| Compound | Case | Functional | Remark | Result |
|---|---|---|---|---|
| amorphous In-Ga-Zn oxide (In:Ga:Zn = 1:3:2) | Ga atom (bonded to 4 O; 2.47 Å from the defect) at an O vacancy holding two H (charge +2; as one H on metal and a hydroxyl; the missing O was bonded to 2 Ga and 1 Zn; nearest metals Ga at 1.7 Å, Zn at 1.9 Å, Ga at 2.5 Å, Ga at 3.1 Å and In at 3.5 Å) | r2SCAN | not checked against measurements; a learned potential made the glass; without the cell's charged background, about 0.2 eV higher per unit of positive charge; with the core hole its sign may differ | ΔE$_{B}$(Ga 1s, initial state) with respect to the pristine-film Ga average 0.18 eV; initial-state ΔBE(Ga 1s) vs. the same atom without the defect 0.29 eV |
| Pca2₁ ZrO$_{2}$ with 6.25% La on cation sites, compensated by vacancies on 1.56% of O sites | (111) film at +1% biaxial strain, one quasi-random Zr30La2O63 cell, single domain, axis 1 the long one and 3 along the polarization as counted from fluorite | PBEsol | not checked against measurements | piezoelectric modulus d$_{33}$,f of a laterally clamped film along the surface normal -1.95 pm/V |
| two-HF pathway for In–O cleavage in the In(OH)$_{2}$(H$_{2}$O)-OIn(OH)$_{2}$(H$_{2}$O) model of In$_{2}$O$_{3}$ in aqueous solution | 3 further explicit waters, etchant at 1 mol/L, its parts already together, a path on which the metal first binds the new group | LC-ωPBE-D3(BJ)/SMD//B3LYP-D4 | this method missed its lab check; the metal has fewer neighbors than in many solids, so may react far more easily than its film; the metal may hold too few waters; ωB97M-V's barriers on metals are below measured ones; forms with a further bridge, which can be much lower, were left out | free energy of activation ΔG$_{act}$ (25 °C, max. rise from reactants or any prior minimum) 37.9 kJ/mol; decadic logarithm of the Eyring–Polanyi rate per bond in s⁻¹ at 25 °C with the pre-formed etchant complex at 1 mol dm⁻³ 6.1 |
| gas-phase reaction GeH$_{3}$(SiH$_{3}$)⁻ → GeH$_{2}$(SiH$_{3}$)⁻ + H | - | ωB97M-V//ωB97X-D3(BJ) | not checked against measurements; the ion is at best metastable | reaction energy for dissociation at 0 K 1.02 eV |
| ruthenium thermal ALD on the Ru(0001) surface by alternating RuO4 and (CH3)2NNH2 pulses | doses: 10 Pa for 2 s then 100 Pa for 10 s, with 5 s purges | a mean-field microkinetic model on optB88-vdW//rev-vdW-DF2 (worse than guessing on published processes) | this model missed its lab check; no growth of Ru, with solid RuO2 favoured; that may be false, as this functional puts deposition too far uphill | net GPC (Ru, 200 °C) 0.00 atoms/nm²; net GPC (Ru, 300 °C) 0.00 atoms/nm²; net GPC (Ru, 400 °C) 0.00 atoms/nm² |
| single rhodium adatom at a close-packed step of Ta(110) | - | transition-state theory on RPBE with PBEsol's prefactor | the same calculation in r2SCAN+rVV10 missed its lab check on barriers | downhill hop rate across the step edge, per path, 25 °C 1.7e-12 s⁻¹; downhill hop rate across the step edge, per path, 100 °C 1.1e-07 s⁻¹; downhill hop rate across the step edge, per path, 250 °C 0.035 s⁻¹; downhill hop rate across the step edge, per path, 400 °C 39 s⁻¹ |
| model ruthenium native oxide, disordered RuO$_{2}$ on Ru(0001), OH density 3.8 per nm² | reaction [C2H3O2]* + MoCl5 → Cl* + [C2H3O2]MoCl4* at a full inhibitor layer of acetic acid (bound by AcOH + OH* → C2H3O2* + H2O; 3.8 per nm²), less one molecule per cell,, 1.57 nm² cell, gas at 10 Pa | transition-state theory on rev-vdW-DF2//r²SCAN+rVV10 | not checked against measurements; its electronic state is in doubt; one patch of a glass that a learned potential made; the reference layer relaxed to a lower form; with estimated vibrations | base-10 logarithm of the per-site forward rate in s⁻¹ at 400 °C, assuming no reverse reaction 4.1 |
| amorphous Al$_{2}$O$_{3}$ capped with amorphous HfO$_{2}$ | O atom (bonded to 2 Al at 1.73 to 2.11 Å and 1 Hf at 2.00 Å; 3.4 Å from the defect's centre; 0.5 Å into the amorphous Al2O3 from the interface) at interstitial H (charge +1; 1.9 Å into the amorphous Al2O3 from the interface) in a stack | r²SCAN ΔSCF on HSE06 geometries | atoms' shifts narrowly missed their lab check; one small model of the interface; the band offset between the layers probably has the wrong sign | O 1s XPS peak shift toward higher binding energy from the average position inside the amorphous HfO$_{2}$ before the defect is introduced 1.10 eV |